Simulation summary

According to rigid-ion Morse (force field), Zn5MgO6 (P31m, No. 157) has a bulk modulus of 145 GPa.
At the HSE06@PBE level, the (100) facet of AlGaS3 (C2/m, No. 12) (slab thickness = 15.1 Å) shows a computed band gap of 2.00 eV.
At the rev-vdW-DF2 level, PtSnS2Se2 (P2/m, No. 10) shows an energy of formation of -0.46 eV/atom.
According to PBE+D3(BJ), ordered PbMg2I5.5Br0.5 (Pm, No. 6) has a density of 5.170 g/cm³, a mean distance to the nearest neighbour of 2.990 Å, a lattice constant a of 7.272 Å, a lattice constant b of 4.209 Å, a lattice constant c of 20.99 Å and a β of the conventional cell of 96.60 °.
According to DFT-PBE, HfSSe (P3m1) has a hole mass (harmonic mean over directions) of 0.305 m_e.
At the r2SCAN+rVV10 level, the (111) facet of Co (cobalt) (Fd-3m, No. 227) (slab thickness = 13.2 Å) shows a net moment of 1.89 μB/atom.
At the DFT (LDA) level, ordered W0.75Mo0.25S1.5Se0.5 (Cm, No. 8) shows a computed widest gap near the Fermi level of 0.743 eV and a computed gap between filled and empty levels of 0.743 eV.
According to DFT-PBE, the (100) facet of GaPO4 (gallium phosphate) (I-4, No. 82) (slab thickness = 7.4 Å) has an ionization energy of 8.55 eV.
At the DFT-PBE level, the (100) facet of SnCuNi2 (Ama2, No. 40) (slab thickness = 6.4 Å) shows a density of states within about 0.2 eV of the Fermi level of 0.673 states/eV per atom.
At the PET-OMat-S+D3(BJ) (machine-learned potential) level, the (11-20) facet of AgSrAs (P6_3/mmc, No. 194) (slab thickness = 6.7 Å) shows a surface energy of 1.11 J/m2.
According to PET-OMat-S (machine-learned potential), Pt4Ni2FeMn (I4/mmm, No. 139) has an energy of formation of -0.27 eV/atom.
At the DFT-r2SCAN level, ordered Ba0.5Sr0.5O2 (Pmn2_1, No. 31) shows a hole mass (harmonic mean over directions) of 2.323 m_e.
At the DFT-PBE level, a two-dimensional crystal of TiCl3 (titanium trichloride) shows a computed widest gap near the Fermi level of 2.518 eV and a computed gap between filled and empty levels of 0.000 eV.
At the DFT-PBEsol level, the (110) surface of Li2SiO3 (Cmc21) (9.3 Å film) shows a surface energy of 0.98 J/m2.
According to DFT-PBE, FeRuPbSrO6 (F-43m, No. 216) (remark: doubtful: the cell and its end members may not have kept one structure) has an energy of mixing from Sr2RuFeO6 and Pb2RuFeO6 in the Fm-3m structure of 0.235 meV/atom.
At the DFT-PBEsol level, a neutral O vacancy (site 3 of 6) in MgZn2O3 (P3m1) (36-atom cell, from the pure elements) shows a defect formation energy of 4.36 eV.